r2SCAN on HSE06 geometries predicts that interstitial carbon (C_i) in monoclinic Ga2O3 (charge +3, spin 1/2, about Cs symmetry, nucleus: Ga with 4 O at 1.79 to 1.97 Å, 2.4 Å from the atom with the most spin, mean of 2 alike) (remark: this charge is never the stable one) has a nuclear quadrupole coupling constant (NQCC) of gallium-69 of 41.5 MHz and a net unpaired spin inside the atomic Voronoi polyhedron of 0.010 electrons. DD-PBE0 on HSE06 geometries predicts that a gallium vacancy (V_Ga) in hexagonal GaN (charge 0, spin 3/2, about C3v symmetry, nucleus: Ga with 4 N at 1.94 to 1.95 Å, 4.41 Å from the atom with the most spin, mean of 6 alike) has a nuclear quadrupole coupling constant (NQCC) of gallium-69 of 2.23 MHz and a net unpaired spin inside the atomic Voronoi polyhedron of 0.001 electrons.